Calculated properties

crystal; space group; system; method; remark; substitution energy E_sub [eV]
In5Ga2As7; Cm; Sn substituting for Ga (site 1 of 2), 1 in 6; HSE06; doubtful: it includes the strain energy of another functional's geometry; 1.13
cubic Cu₃N; -; Nb_Cu defect, 1 out of 24; LDA; doubtful: it includes the strain energy of another functional's geometry; 0.88
Pd₃Te₄; I4₁/amd; Ni_Pd defect (4-fold site), 1 out of 12; AM05; doubtful: it includes the strain energy of another functional's geometry; 0.40
Zn3S2Se; P63mc; P substituting for S (site 1 of 2), 1 in 16; PET-MAD-S 1.6 (machine-learned potential); -; 2.10